Simulation summary

diamond cubic Si, gold on a lattice site complexed with carbon on a lattice site, charge -1, spin 1, about C3v symmetry, nucleus: Si with 3 Si at 2.35 Å and 1 Au at 2.47 Å, 2.47 Å from the atom with the most spin, mean of 3 alike by DD-PBE0 on HSE06 geometries → spin-up minus spin-down electron count in the atom's Voronoi cell 0.243 electrons
beta-Si₃N₄, aluminum dopant on a silicon site complexed with the oxygen interstitial, charge 0, spin 1/2, about C1 symmetry, nucleus: Si with 4 N at 1.73 to 1.74 Å, 3.29 Å from the atom with the most spin by r2SCAN on HSE06 geometries → spin-up minus spin-down electron count in the atom's Voronoi cell 0.004 electrons
zinc blende SiGe in F-43m, germanium-site vacancy, an ordered alloy, charge -3, spin 1/2, about C2v symmetry, nucleus: Si with 3 Ge at 2.47 to 2.56 Å and 1 Si at 2.73 Å, with the most spin, mean of 2 alike by HSE (remark: a lower, rearranged state exists; the state is in doubt) → spin-up minus spin-down electron count in the atom's Voronoi cell 0.181 electrons, integrated s spin density inside the atomic PAW sphere 0.058 electrons, PAW-sphere p spin population of the atom 0.037 electrons, atomic d spin population ρd (PAW sphere) 0.002 electrons
monoclinic HfO2 in P21/c, S on O's site, charge +3, spin 1/2, on the O site with 3 Hf at a mean 2.08 Å, about C1 symmetry, nucleus: Hf with 7 O at 2.02 to 2.24 Å and 1 S at 3.23 Å, 3.23 Å from the atom with the most spin by HSE (remark: this charge is never the stable one) → spin-up minus spin-down electron count in the atom's Voronoi cell 0.003 electrons, PAW-sphere p spin population of the atom 0.001 electrons, atomic d spin population ρd (PAW sphere) 0.002 electrons